Compound & Space group & Method & DOS within ~0.4 eV of EF [states/eV per atom] \\
\hline
ScZnGe & P63/mmc & HISS & 0.144 \\